formula; case; method; remark; min. S-Co interatomic distance, d_min [Å]; min. S-Si interatomic distance, d_min [Å]; Bader charge of the S solute [e]; solute-induced expansion normal to the boundary (relative to the clean boundary) [Å]
S substituting for Si at the Σ3 (112)[1-10] symmetric tilt grain boundary in fluorite CoSi2; 2.89 solute atoms per nm²; DFT-r2SCAN; the solute changed the boundary's structure; 2.22; 2.35; -0.86; 0.03